compound, space group, system, functional, remark, result
cubic CoMoSi, F-43m, "(1 1 0) facet, 7.8 Å slab", PBEsol, -, average distance from each atom to its closest neighbor 2.304 angstrom; z_max − z_min of the slab's atomic positions 6.059 angstrom; closest atom–atom distance 2.248 angstrom
monoclinic O3SSr, P21/m, "point defect Se_S, 1 out of 6", PBE0, -, calculated width of the largest electronic gap close to EF 6.325 eV; calculated energy gap between occupied and unoccupied states 6.325 eV
La2GaAlO6, R-3, -, LDA, -, calculated Eg (direct) 4.316 eV
PbSnTe2, R-3m, "(11-20) surface, 4.5 Å film", HSE06, -, calculated Eg (direct) 1.389 eV
hexagonal InTe, P-6m2, "neutral point defect Cu_i, 32-atom supercell", PBEsol+D3(BJ), -, calculated energy gap between occupied and unoccupied states 0.000 eV
In2PAs, R3m, "(11-20) surface, 10.6 Å film", r²SCAN, -, calculated Eg (direct) 1.245 eV
AlBr3, C2/m, "sheet, 3 layers", PBE+D3(BJ), -, IP 6.90 eV
orthorhombic GeRuS, Pmn21, "(1 0 0) facet, 5.9 Å slab", PBE, -, IP 4.57 eV
Ga3AsSb2, P3m1, "(11-20) surface, 8.5 Å film", PBEsol, -, average distance from each atom to its closest neighbor 2.545 angstrom; z_max − z_min of the slab's atomic positions 7.151 angstrom; closest atom–atom distance 2.440 angstrom
hexagonal CaCu5, P6/mmm, "point defect Na_Ca, 1 out of 6", PBEsol, -, length of lattice vector a 5.004 angstrom; unit cell dimension c 3.999 angstrom; average of the 18 shortest interatomic distances from the doping site 3.086 angstrom; relative variation of the volume per atom -0.559 %
tetragonal MgO4Sn3, I4mm, -, PBEsol+D3, -, E_form -1.62 eV/atom
rock-salt ClCs, Fm-3m, "(0 0 1) facet, 6.9 Å slab", PBEsol, -, surface energy per unit area 0.09 J m-2
3C-SiC, F-43m, "As substituting for C, 1 in 27", PBEsol, -, substitution energy 3.43 eV
orthorhombic GaInS2, Pmn21, -, r²SCAN, doubtful: it relaxed to a cell whose proportions differ from the given one's by over 8%, directionally averaged hole effective mass (harmonic mean) 0.749 m_0
SiO2, P6322, "neutral O vacancy (site 1 of 2), 36-atom cell, Si-rich", PBEsol+D3(BJ), doubtful: it includes the strain energy of another functional's geometry, E_form 0.87 eV
orthorhombic NiSi, Pmmn, "(0 1 0) facet, 13.1 Å slab", LDA, -, mean density of states in a window of roughly ±0.2 eV centred on EF 0.318 states/eV per atom